{"compound": "monoclinic K3Ca2IrO6 (potassium calcium iridium oxide)", "space_group": "#12", "method": "r²SCAN", "mean electron effective mass [m_e]": 8.90}
{"compound": "monoclinic Ba3U2NpO9 (barium uranium neptunium oxide)", "space_group": "#12", "method": "r²SCAN+U", "mean electron effective mass [m_e]": 33.00}
{"compound": "orthorhombic K-Li-In-Bi compound K2LiInBi2", "space_group": "#72", "method": "r²SCAN+rVV10", "mean electron effective mass [m_e]": 0.61}
{"compound": "orthorhombic RbAgMgS2 (rubidium silver magnesium sulfide)", "space_group": "#67", "method": "r²SCAN+rVV10", "mean electron effective mass [m_e]": 0.50}